crystal, space group, case, theory, remark, result
(110) MnCo3 surface, #47, slab thickness = 4.0 Å, vdW-DF, "doubtful: the cells may differ in a second way, such as a distortion that only some of them made, so their differences needn't come from the stated change", density of states within about 0.2 eV of the Fermi energy 1.036 states/eV per atom; spin polarization ratio near the Fermi energy -70.62 %; largest atomic spin magnetic moment 3.857 μ_B
(100) NbNiAl2 surface, #119, slab thickness = 5.7 Å, GGA-PBEsol, -, density of states within about 0.2 eV of the Fermi energy 0.744 states/eV per atom